First-principles data

AuLaOS (Cmme), neutral Au vacancy, 32-atom cell; MS0; calculated widest gap near the Fermi level: 1.324 eV; calculated gap between filled and empty levels: 0.000 eV
rubidium gold oxide (Rb7Au5O2) (Immm), neutral O vacancy, 28-atom cell, from the pure elements; LDA (remark: doubtful: it includes the strain energy of another functional's geometry); formation energy: 3.8 eV
chromium tungsten osmium sulfide (Cr3W3Os2S8) (P1); LDA (remark: doubtful: it includes the strain energy of another functional's geometry); energy of mixing from W3OsS4 and Cr3OsS4 in the P-1 structure: 7.630 meV/atom
Mg2HfPt3 (P-3m1), (10-10) surface, 7.9 Å film; SevenNet-l3i5 (machine-learned potential); surface energy: 1.2 J/m²
magnesium scandium tin oxide (MgSc2SnO6) (R3), Ag dopant on a Mg site, 1 in 4; MS1; net spin moment of the cell: 1 μB; largest spin moment on one atom: 0.449 μB
platinum telluride (Pt3Te8) (R-3), (0001) slab, 3.6 Å film; LDA (remark: doubtful); density of states within about 0.2 eV of the Fermi level: 0.405 states/eV per atom
(110)-oriented GaCdNO surface (Pca2_1), 8.9 Å film; SOGGA; ionization potential: 5.3 eV
potassium nickel iridium chloride (KNiIrCl6) (P312); optB88-vdW; largest spin moment on one atom: 1.423 μB
TiMo5Pt2 (P-4m2), neutral H interstitial, 32-atom cell, from the pure elements; r2SCAN; formation energy: 0.0 eV
barium tungsten oxide (BaWO4) (C2/c), Ge dopant on a W site, 1 in 4; PBEsol; net spin moment of the cell: 2 μB; largest spin moment on one atom: 0.423 μB
Tl2RuCl2Br4 (C2/m), (001) surface, 5.8 Å film; r2SCAN; net magnetic moment: 0.2 μB per atom
(110)-oriented In2KClBr2 surface (I4/mmm), 6.4 Å film; PET-MAD-S 1.6 (machine-learned potential); surface energy: 0.1 J/m²
magnesium scandium selenide (MgScSe2) (R3m), P dopant on a Se site (site 1 of 2), 1 in 14; HSE06; density of states within about 0.4 eV of the Fermi level: 0.401 states/eV per atom
Pb4SeTe3 (Pm), Sn dopant on a Pb site (site 3 of 4), 1 in 16; HSE06; calculated widest gap near the Fermi level: 0.730 eV; calculated gap between filled and empty levels: 0.730 eV
lanthanum indium zinc telluride (LaInZnTe3) (P2_1/m); PBEsol; formation energy: -0.8 eV per atom
W (Pm-3n), (110) surface, 8.0 Å film; HSE03; density of states within about 0.2 eV of the Fermi level: 0.876 states/eV per atom